substitutionally H-doped MgZnO2 (Pmc21), H_O on 1.56% of the O sites, 6.6×10²⁰ cm⁻³, ordered alloy, periodic array of neutral dopants, site beside 2 Mg and 2 Zn, at the undoped r2SCAN lattice, a competing form, moved to the site beside 2 Mg and 2 Zn, site symmetry m | r²SCAN (remark: not checked against measurements) | energy relative to the preferred form with site symmetry m: 0.06 eV | interatomic distance from H averaged over its first nearest neighbors (1NN): 2.077 Å | smallest interatomic separation between H and its nearest neighbors (NN): 1.872 Å | longest H nearest-neighbor bond length: 2.147 Å | displacement of the H atom from its ideal lattice site: 0.13 Å
P42/mnm phase of SnO2 in which iodine substitutes for 1.04% of the oxygen atoms (5.7×10²⁰ dopants per cm³), periodic array of neutral dopants, at the undoped r2SCAN lattice, a competing form, site symmetry mm2 | r²SCAN (remark: not checked against measurements) | energy relative to the preferred form with site symmetry m: 0.14 eV | interatomic distance from I averaged over its first nearest neighbors (1NN): 2.538 Å | smallest interatomic separation between I and its nearest neighbors (NN): 2.485 Å | longest I nearest-neighbor bond length: 2.565 Å | displacement of the I atom from its ideal lattice site: 0.11 Å
O-doped 4H-SiC (P6₃mc, 3.0×10²¹ cm⁻³, 6.25% of Si sites substituted), periodic array of neutral dopants, site beside 4 C (quasi-cubic), at the undoped r2SCAN lattice, lowest competing form, moved to the site beside 4 C (hexagonal), site symmetry m | r²SCAN (remark: not checked against measurements) | energy relative to the preferred form with site symmetry m: 0.24 eV | interatomic distance from O averaged over its first nearest neighbors (1NN): 2.167 Å | smallest interatomic separation between O and its nearest neighbors (NN): 1.511 Å | longest O nearest-neighbor bond length: 2.820 Å | displacement of the O atom from its ideal lattice site: 0.33 Å